Relaxed structures from a DFT study of interstitial Ag at the Frank partial of interstitial type in Si (Fd-3m)

They can include metastable forms and reference structures, such as a clean host or a free molecule. Learned potentials proposed many of the starting structures, and made any amorphous part.

The defect in the dipole's cell (AgSi624, charge -1), relaxed in r2SCAN:
625
Lattice="20.0514 -20.3168 -0.0005 20.2121 20.3168 -0.0013 0 0 15.3992" pbc="T T T"
Si 25.355 -12.402 0.019
Si 18.635 -9.774 0.017
Si 14.132 -9.132 0.004
Si 20.879 -9.038 0.037
Si 14.142 -6.75 0.042
Si 25.56 6.811 0.037
Si 18.801 9.019 0.036
Si 25.578 9.199 -0.001
Si 21.048 9.773 0.014
Si 14.336 12.393 0.02
Si 25.37 -10.061 0.056
Si 27.655 -9.535 0.102
Si 27.649 -7.157 0.121
Si 20.896 -6.696 0.075
Si 29.919 -6.59 0.126
Si 23.165 -6.034 0.094
Si 16.375 -5.889 0.065
Si 23.184 -3.679 0.119
Si 16.387 -3.513 0.114
Si 11.8 -2.809 0.119
Si 18.663 -2.738 0.122
Si 21.043 2.748 0.118
Si 27.941 3.27 0.07
Si 23.318 3.537 0.105
Si 16.456 3.601 0.135
Si 23.332 5.92 0.059
Si 16.499 5.976 0.096
Si 9.779 6.554 0.13
Si 18.778 6.667 0.074
Si 12.044 7.131 0.116
Si 12.041 9.51 0.099
Si 14.324 10.049 0.056
Si 29.934 -4.203 0.156
Si 25.457 -2.991 0.154
Si 25.319 -0.599 0.229
Si 18.711 -0.367 0.184
Si 20.985 0.375 0.18
Si 14.169 2.89 0.164
Si 9.758 4.159 0.175
Si 14.176 0.47 0.276
Si 11.915 -0.295 0.424
Si 27.569 -0.869 0.488
Ag 28.921 1.183 0.746
Si 8.296 -1.336 1.472
Si 31.391 1.388 1.532
Si 6.008 -1.134 1.598
Si 33.674 1.142 1.61
Si 35.83 -1.946 1.749
Si 33.716 -1.121 1.684
Si 5.95 1.127 1.655
Si 3.839 1.955 1.74
Si 37.805 1.979 1.739
Si 22.081 18.352 1.734
Si 19.74 -19.147 1.755
Si 17.555 -15.996 1.84
Si 6.385 -4.76 1.841
Si 8.504 -3.63 1.84
Si 31.2 3.71 1.838
Si 33.316 4.815 1.845
Si 22.127 16.012 1.835
Si 19.933 19.159 1.754
Si 24.116 -16.064 1.87
Si 19.75 -15.208 1.857
Si 26.441 -13.258 1.944
Si 13.091 -13.177 1.871
Si 19.749 -12.878 1.899
Si 15.271 -12.217 1.892
Si 21.983 -12.155 1.92
Si 15.276 -9.861 1.927
Si 10.809 -9.552 1.894
Si 17.502 -9.015 1.947
Si 10.857 -7.179 1.89
Si 33.329 -4.743 1.903
Si 35.621 -4.249 1.871
Si 6.361 4.735 1.898
Si 28.837 7.255 1.891
Si 22.198 9.035 1.943
Si 28.885 9.622 1.898
Si 24.423 9.903 1.924
Si 17.705 12.152 1.918
Si 24.43 12.258 1.886
Si 19.938 12.885 1.896
Si 13.252 13.248 1.947
Si 26.614 13.233 1.866
Si 19.933 15.216 1.854
Si 28.74 -10.453 2.03
Si 22.003 -9.822 1.96
Si 24.279 -9.201 1.985
Si 31.004 -7.519 2.038
Si 24.298 -6.844 2.017
Si 17.518 -6.654 1.987
Si 12.979 -6.021 1.971
Si 19.779 -5.887 2.004
Si 12.969 -3.588 2.034
Si 19.813 -3.521 2.044
Si 15.23 -2.735 2.047
Si 24.493 2.756 2.019
Si 19.89 3.527 2.04
Si 26.719 3.716 2.03
Si 19.921 5.892 2.001
Si 26.697 6.117 1.995
Si 13.111 6.199 2.044
Si 22.182 6.673 1.982
Si 15.391 6.822 2.018
Si 8.695 7.487 2.041
Si 15.412 9.185 1.983
Si 17.686 9.816 1.958
Si 10.958 10.424 2.028
Si 26.58 -6.231 2.055
Si 26.613 -3.826 2.071
Si 22.099 -2.801 2.053
Si 22.123 -0.415 2.112
Si 17.572 0.42 2.117
Si 17.601 2.796 2.062
Si 10.793 3.152 2.135
Si 13.073 3.794 2.08
Si 28.908 -3.264 2.159
Si 15.307 -0.341 2.173
Si 24.385 0.348 2.16
Si 10.877 0.716 2.425
Si 28.857 -0.896 2.525
Si 8.824 -0.067 3.334
Si 30.873 0.086 3.403
Si 5.029 -1.923 3.545
Si 32.539 -1.588 3.618
Si 2.874 -1.156 3.649
Si 7.15 1.596 3.575
Si 34.644 1.946 3.56
Si 20.753 -18.345 3.684
Si 36.834 -1.143 3.672
Si 2.839 1.155 3.665
Si 36.798 1.172 3.653
Si 18.921 18.356 3.684
Si 20.827 -16.003 3.777
Si 23.044 -15.268 3.798
Si 16.466 -15.226 3.773
Si 23.076 -12.956 3.842
Si 16.431 -12.903 3.812
Si 18.643 -12.1 3.828
Si 11.954 -10.221 3.818
Si 9.708 -6.527 3.805
Si 5.179 -4.211 3.756
Si 9.728 -4.141 3.789
Si 32.25 -3.883 3.826
Si 7.445 3.879 3.82
Si 29.968 4.188 3.786
Si 34.509 4.239 3.759
Si 29.983 6.575 3.799
Si 32.121 7.732 3.798
Si 27.74 10.275 3.823
Si 21.05 12.114 3.825
Si 27.785 12.633 3.799
Si 23.261 12.928 3.807
Si 16.614 12.956 3.841
Si 23.223 15.248 3.766
Si 16.642 15.27 3.799
Si 18.856 16.013 3.775
Si 25.356 -12.403 3.87
Si 25.372 -10.063 3.907
Si 18.648 -9.759 3.868
Si 14.114 -9.159 3.855
Si 20.896 -9.015 3.888
Si 14.133 -6.767 3.892
Si 20.922 -6.664 3.925
Si 23.201 -5.98 3.943
Si 16.367 -5.899 3.916
Si 27.902 2.835 3.925
Si 23.331 3.528 3.946
Si 23.334 5.915 3.909
Si 16.499 5.976 3.945
Si 18.778 6.667 3.923
Si 25.551 6.839 3.908
Si 18.801 9.018 3.885
Si 25.574 9.22 3.865
Si 21.048 9.773 3.864
Si 14.324 10.048 3.907
Si 14.337 12.391 3.872
Si 27.658 -9.54 3.955
Si 27.657 -7.165 3.97
Si 29.932 -6.619 3.997
Si 29.954 -4.247 4.039
Si 23.246 -3.603 3.976
Si 16.382 -3.519 3.965
Si 25.533 -2.903 4.004
Si 11.8 -2.808 3.969
Si 18.659 -2.742 3.972
Si 18.711 -0.369 4.035
Si 20.985 0.372 4.03
Si 21.048 2.747 3.966
Si 14.169 2.889 4.013
Si 16.456 3.6 3.984
Si 9.758 4.158 4.025
Si 9.779 6.553 3.98
Si 12.044 7.131 3.966
Si 12.041 9.51 3.951
Si 25.529 -0.48 4.101
Si 14.176 0.47 4.126
Si 11.915 -0.295 4.274
Si 27.797 0.278 4.26
Si 8.295 -1.335 5.322
Si 6.007 -1.133 5.447
Si 31.418 1.368 5.359
Si 33.747 -1.114 5.537
Si 5.949 1.127 5.505
Si 33.697 1.15 5.478
Si 19.738 -19.146 5.605
Si 35.851 -1.951 5.604
Si 3.838 1.954 5.591
Si 37.804 1.98 5.59
Si 22.079 18.355 5.584
Si 19.931 19.16 5.605
Si 24.116 -16.064 5.72
Si 17.559 -15.994 5.691
Si 19.753 -15.205 5.708
Si 13.079 -13.2 5.719
Si 19.754 -12.873 5.749
Si 15.262 -12.228 5.74
Si 10.808 -9.564 5.742
Si 10.856 -7.187 5.738
Si 6.382 -4.757 5.693
Si 33.335 -4.738 5.749
Si 35.629 -4.252 5.725
Si 8.502 -3.628 5.69
Si 31.188 3.665 5.691
Si 6.361 4.734 5.748
Si 33.305 4.79 5.694
Si 28.838 7.224 5.736
Si 28.888 9.604 5.741
Si 24.425 12.266 5.742
Si 19.937 12.886 5.745
Si 26.61 13.237 5.718
Si 19.934 15.217 5.704
Si 22.125 16.015 5.684
Si 26.443 -13.259 5.794
Si 21.988 -12.148 5.769
Si 15.272 -9.87 5.776
Si 22.011 -9.813 5.809
Si 24.287 -9.189 5.832
Si 17.5 -9.018 5.796
Si 17.519 -6.657 5.836
Si 12.977 -6.027 5.82
Si 26.72 6.053 5.81
Si 22.181 6.669 5.83
Si 22.195 9.034 5.792
Si 15.412 9.184 5.833
Si 17.686 9.816 5.807
Si 24.415 9.913 5.781
Si 17.705 12.152 5.768
Si 13.254 13.251 5.797
Si 28.743 -10.457 5.881
Si 31.009 -7.532 5.901
Si 24.31 -6.825 5.865
Si 26.593 -6.212 5.892
Si 19.781 -5.885 5.853
Si 26.63 -3.803 5.922
Si 12.967 -3.591 5.884
Si 19.815 -3.521 5.892
Si 22.104 -2.793 5.905
Si 15.227 -2.737 5.897
Si 24.479 2.744 5.882
Si 17.602 2.795 5.91
Si 19.892 3.526 5.888
Si 26.74 3.604 5.86
Si 13.073 3.792 5.928
Si 19.919 5.891 5.851
Si 13.112 6.195 5.893
Si 15.391 6.821 5.867
Si 8.696 7.484 5.892
Si 10.963 10.414 5.887
Si 28.91 -3.17 5.968
Si 22.132 -0.415 5.959
Si 15.305 -0.343 6.023
Si 24.402 0.344 6.001
Si 17.572 0.419 5.967
Si 10.793 3.151 5.984
Si 28.818 -0.72 6.27
Si 10.876 0.717 6.274
Si 8.823 -0.066 7.184
Si 30.859 0.081 7.2
Si 5.028 -1.918 7.395
Si 32.533 -1.585 7.448
Si 7.149 1.595 7.425
Si 34.662 1.942 7.423
Si 20.75 -18.343 7.536
Si 2.872 -1.156 7.5
Si 36.842 -1.143 7.529
Si 2.837 1.156 7.516
Si 36.813 1.171 7.513
Si 18.926 18.354 7.539
Si 20.829 -16.002 7.628
Si 23.046 -15.266 7.648
Si 16.463 -15.226 7.621
Si 5.176 -4.206 7.606
Si 9.725 -4.145 7.637
Si 29.964 4.173 7.639
Si 34.507 4.234 7.611
Si 32.119 7.726 7.647
Si 27.782 12.622 7.644
Si 23.219 15.257 7.616
Si 18.861 16.011 7.627
Si 23.079 -12.953 7.691
Si 16.429 -12.904 7.66
Si 25.358 -12.398 7.719
Si 18.642 -12.1 7.677
Si 11.954 -10.226 7.667
Si 18.648 -9.759 7.717
Si 14.114 -9.161 7.703
Si 20.897 -9.013 7.737
Si 14.133 -6.769 7.741
Si 9.706 -6.534 7.652
Si 32.249 -3.876 7.668
Si 7.445 3.877 7.669
Si 29.984 6.566 7.652
Si 25.567 6.791 7.734
Si 18.799 9.019 7.735
Si 25.579 9.187 7.698
Si 21.045 9.773 7.712
Si 27.739 10.259 7.665
Si 21.048 12.115 7.674
Si 14.339 12.392 7.72
Si 23.254 12.94 7.657
Si 16.617 12.953 7.692
Si 16.648 15.268 7.65
Si 25.374 -10.055 7.755
Si 27.66 -9.53 7.8
Si 27.656 -7.148 7.815
Si 20.923 -6.662 7.774
Si 29.922 -6.571 7.825
Si 23.203 -5.976 7.793
Si 16.368 -5.899 7.764
Si 23.247 -3.599 7.829
Si 16.383 -3.519 7.813
Si 11.797 -2.811 7.818
Si 18.661 -2.741 7.821
Si 21.044 2.747 7.818
Si 27.895 2.826 7.808
Si 23.324 3.528 7.803
Si 16.456 3.6 7.833
Si 23.333 5.911 7.758
Si 16.498 5.975 7.795
Si 9.779 6.549 7.83
Si 18.776 6.667 7.772
Si 12.047 7.121 7.817
Si 12.046 9.495 7.8
Si 14.325 10.048 7.756
Si 29.936 -4.169 7.865
Si 25.535 -2.893 7.856
Si 18.713 -0.369 7.883
Si 20.99 0.373 7.877
Si 14.169 2.889 7.863
Si 9.758 4.156 7.875
Si 25.521 -0.469 7.963
Si 14.172 0.469 7.974
Si 11.912 -0.297 8.123
Si 27.782 0.294 8.127
Si 8.295 -1.334 9.171
Si 31.376 1.352 9.189
Si 6.008 -1.133 9.298
Si 33.665 1.149 9.316
Si 35.832 -1.947 9.45
Si 33.721 -1.115 9.385
Si 5.949 1.127 9.356
Si 3.838 1.954 9.441
Si 37.81 1.98 9.449
Si 22.082 18.355 9.438
Si 19.743 -19.146 9.46
Si 17.558 -15.994 9.54
Si 6.382 -4.756 9.538
Si 8.502 -3.628 9.539
Si 31.183 3.654 9.543
Si 33.302 4.786 9.544
Si 22.127 16.015 9.539
Si 19.934 19.16 9.46
Si 24.116 -16.064 9.57
Si 19.753 -15.205 9.556
Si 26.442 -13.259 9.642
Si 13.077 -13.203 9.568
Si 19.754 -12.874 9.597
Si 15.261 -12.229 9.588
Si 21.988 -12.148 9.618
Si 15.271 -9.872 9.625
Si 10.807 -9.566 9.59
Si 17.5 -9.019 9.645
Si 10.855 -7.188 9.586
Si 33.333 -4.738 9.594
Si 35.626 -4.25 9.569
Si 6.361 4.734 9.597
Si 28.839 7.221 9.587
Si 22.194 9.036 9.638
Si 28.886 9.601 9.588
Si 24.416 9.911 9.61
Si 17.706 12.151 9.62
Si 24.425 12.264 9.578
Si 19.938 12.885 9.597
Si 26.61 13.237 9.561
Si 13.253 13.251 9.642
Si 19.935 15.216 9.556
Si 28.742 -10.454 9.727
Si 22.01 -9.813 9.658
Si 24.286 -9.189 9.681
Si 31.007 -7.53 9.72
Si 24.308 -6.826 9.715
Si 17.518 -6.658 9.685
Si 26.589 -6.212 9.742
Si 12.976 -6.028 9.668
Si 19.78 -5.885 9.702
Si 12.965 -3.593 9.732
Si 19.813 -3.521 9.742
Si 15.225 -2.738 9.744
Si 24.473 2.746 9.739
Si 19.89 3.527 9.74
Si 26.733 3.608 9.728
Si 19.919 5.892 9.699
Si 26.719 6.055 9.666
Si 13.112 6.194 9.746
Si 22.179 6.672 9.677
Si 15.391 6.82 9.717
Si 8.695 7.486 9.739
Si 15.413 9.183 9.683
Si 17.687 9.815 9.659
Si 10.961 10.416 9.719
Si 26.624 -3.803 9.775
Si 28.904 -3.165 9.827
Si 22.101 -2.794 9.757
Si 22.124 -0.415 9.812
Si 17.566 0.419 9.812
Si 17.6 2.795 9.76
Si 10.793 3.151 9.834
Si 13.074 3.791 9.78
Si 15.302 -0.343 9.87
Si 24.391 0.347 9.861
Si 28.802 -0.717 10.146
Si 10.876 0.716 10.124
Si 8.824 -0.067 11.034
Si 30.846 0.09 11.059
Si 5.032 -1.923 11.246
Si 32.511 -1.588 11.301
Si 7.151 1.596 11.274
Si 34.634 1.941 11.267
Si 20.756 -18.345 11.388
Si 2.877 -1.156 11.352
Si 36.828 -1.144 11.375
Si 2.842 1.156 11.368
Si 36.79 1.17 11.357
Si 18.917 18.355 11.387
Si 20.828 -16.003 11.477
Si 23.045 -15.268 11.497
Si 16.462 -15.228 11.47
Si 23.076 -12.956 11.54
Si 16.43 -12.905 11.508
Si 18.642 -12.101 11.525
Si 11.953 -10.224 11.517
Si 9.707 -6.527 11.499
Si 5.18 -4.211 11.457
Si 9.727 -4.141 11.485
Si 32.246 -3.886 11.514
Si 7.445 3.879 11.519
Si 29.966 4.174 11.494
Si 34.505 4.235 11.461
Si 29.987 6.569 11.504
Si 32.122 7.729 11.495
Si 25.572 9.217 11.534
Si 27.738 10.274 11.507
Si 21.051 12.113 11.524
Si 27.783 12.633 11.489
Si 23.261 12.927 11.505
Si 16.614 12.956 11.541
Si 23.224 15.248 11.466
Si 16.641 15.27 11.499
Si 18.856 16.012 11.476
Si 25.355 -12.404 11.567
Si 25.369 -10.064 11.603
Si 18.647 -9.761 11.566
Si 27.654 -9.539 11.648
Si 14.114 -9.161 11.552
Si 20.895 -9.016 11.586
Si 14.132 -6.769 11.59
Si 20.919 -6.666 11.624
Si 23.198 -5.982 11.643
Si 16.366 -5.9 11.613
Si 23.33 5.921 11.605
Si 16.499 5.976 11.645
Si 18.778 6.667 11.623
Si 25.552 6.836 11.566
Si 18.801 9.018 11.586
Si 12.041 9.51 11.647
Si 21.048 9.773 11.563
Si 14.324 10.048 11.605
Si 14.337 12.391 11.568
Si 27.65 -7.162 11.663
Si 29.926 -6.62 11.652
Si 29.945 -4.247 11.676
Si 23.239 -3.606 11.68
Si 16.378 -3.52 11.661
Si 25.526 -2.905 11.713
Si 11.8 -2.808 11.667
Si 18.654 -2.743 11.668
Si 18.7 -0.37 11.728
Si 20.97 0.372 11.722
Si 21.042 2.748 11.669
Si 27.89 2.832 11.674
Si 14.169 2.888 11.713
Si 23.322 3.538 11.657
Si 16.455 3.6 11.683
Si 9.758 4.158 11.724
Si 9.778 6.553 11.68
Si 12.044 7.131 11.666
Si 25.503 -0.479 11.817
Si 14.176 0.469 11.825
Si 11.915 -0.296 11.973
Si 27.755 0.281 12.007
Si 8.297 -1.336 13.022
Si 6.01 -1.134 13.148
Si 31.356 1.363 13.059
Si 33.708 -1.115 13.234
Si 5.952 1.127 13.206
Si 33.646 1.15 13.169
Si 19.737 -19.148 13.305
Si 35.823 -1.944 13.3
Si 3.842 1.955 13.292
Si 37.801 1.978 13.29
Si 22.08 18.352 13.285
Si 19.932 19.158 13.306
Si 24.116 -16.063 13.42
Si 17.555 -15.997 13.389
Si 19.75 -15.208 13.405
Si 13.083 -13.192 13.417
Si 19.749 -12.878 13.447
Si 15.265 -12.226 13.436
Si 10.809 -9.553 13.439
Si 10.855 -7.18 13.434
Si 6.385 -4.76 13.39
Si 33.328 -4.743 13.444
Si 35.62 -4.248 13.42
Si 8.504 -3.63 13.39
Si 31.177 3.681 13.412
Si 6.361 4.735 13.448
Si 33.301 4.794 13.392
Si 28.842 7.252 13.432
Si 28.883 9.621 13.431
Si 24.43 12.257 13.434
Si 19.938 12.884 13.446
Si 26.614 13.233 13.414
Si 19.933 15.216 13.404
Si 22.127 16.011 13.385
Si 26.441 -13.258 13.493
Si 21.983 -12.154 13.467
Si 15.272 -9.868 13.474
Si 22.003 -9.822 13.508
Si 24.28 -9.202 13.53
Si 17.499 -9.02 13.493
Si 17.515 -6.658 13.533
Si 12.979 -6.022 13.518
Si 26.713 3.714 13.532
Si 26.7 6.114 13.485
Si 22.181 6.673 13.529
Si 22.197 9.036 13.491
Si 15.412 9.185 13.533
Si 17.687 9.816 13.508
Si 24.422 9.903 13.469
Si 17.705 12.152 13.468
Si 13.25 13.247 13.492
Si 28.74 -10.452 13.579
Si 31.002 -7.518 13.583
Si 24.297 -6.843 13.563
Si 26.579 -6.232 13.592
Si 19.776 -5.889 13.552
Si 26.618 -3.833 13.622
Si 12.968 -3.589 13.582
Si 19.804 -3.523 13.588
Si 28.924 -3.269 13.607
Si 22.086 -2.802 13.603
Si 15.229 -2.735 13.595
Si 22.099 -0.418 13.649
Si 17.6 2.796 13.611
Si 24.482 2.767 13.59
Si 19.888 3.528 13.59
Si 13.073 3.794 13.629
Si 19.92 5.892 13.55
Si 13.111 6.199 13.594
Si 15.391 6.822 13.567
Si 8.694 7.487 13.59
Si 10.958 10.424 13.577
Si 15.305 -0.342 13.722
Si 17.57 0.42 13.666
Si 24.349 0.361 13.684
Si 10.793 3.152 13.684
Si 28.801 -0.891 13.913
Si 10.877 0.716 13.974
Si 8.826 -0.068 14.885
Si 30.816 0.013 14.861
Si 5.031 -1.923 15.094
Si 7.152 1.595 15.125
Si 34.639 1.946 15.106
Si 20.753 -18.345 15.233
Si 32.517 -1.611 15.158
Si 2.876 -1.157 15.199
Si 36.829 -1.143 15.221
Si 2.839 1.155 15.215
Si 36.794 1.171 15.206
Si 18.917 18.355 15.234
Si 20.827 -16.003 15.326
Si 23.044 -15.267 15.347
Si 16.46 -15.231 15.319
Si 5.18 -4.211 15.306
Si 9.729 -4.143 15.338
Si 34.502 4.238 15.309
Si 30.015 4.386 15.345
Si 32.166 7.807 15.346
Si 27.786 12.626 15.344
Si 23.223 15.248 15.316
Si 16.64 15.271 15.348
Si 18.855 16.012 15.325
Si 23.075 -12.955 15.39
Si 16.424 -12.909 15.36
Si 18.634 -12.111 15.376
Si 11.977 -10.171 15.367
Si 9.709 -6.531 15.352
Si 32.244 -3.902 15.37
Si 7.445 3.879 15.369
Si 30.049 6.712 15.353
Si 27.741 10.265 15.365
Si 21.051 12.114 15.374
Si 23.262 12.928 15.356
Si 16.613 12.956 15.39
